Calculated properties

formula  space group  case  theory  superconducting temperature by anisotropic Eliashberg theory in r2SCAN, with any correction for spin-orbit coupling [K]
Zr2Tc2C3  C2/m  spin-orbit: if heavy  anisotropic Eliashberg theory in r²SCAN  0.0
V2MoSi  P4_2/mmc  spin-orbit: if heavy  anisotropic Eliashberg theory in r²SCAN  1.0
Ca4ZnSi7  Fmm2  -  anisotropic Eliashberg theory in r²SCAN  9.0
NbAlB4  P6/mmm  spin-orbit: if heavy  anisotropic Eliashberg theory in r²SCAN  0.0